Simulation summary

With LAK on r2SCAN geometries, we obtain for an O atom (bonded to 1 In, 1 Ga and 1 Zn; 2.60 Å from the defect) at an O vacancy holding one H (charge -1; as H on metal; the missing O was bonded to 1 In, 1 Ga and 2 Zn; nearest metals Ga at 1.2 Å, Ga at 1.7 Å, Ga at 2.8 Å, Zn at 3.0 Å and In at 3.3 Å) in amorphous InGaZnO4 (cooled at 3 K/ps) (remark: such values missed their lab check; a learned potential made the glass; it may ionize in a larger cell; metals trap two of the electrons, and in HSE06 such forms are almost never as stable as charge +1; the sign means little, as η is near 1) a NQCC C_Q for ¹⁷O of -4.23 MHz.